Computed values

When ordered PbS0.2Te0.8 [#139] is calculated with GFN1-xTB (tight binding), the G_VRH is 43.32 GPa, the Hill-averaged Young's modulus is 112.5 GPa, the second-order elastic constant C11 is 140.3 GPa, the second-order elastic constant C12 is 118.6 GPa, the second-order elastic constant C13 is 3.75 GPa and the second-order elastic constant C33 is 306.8 GPa.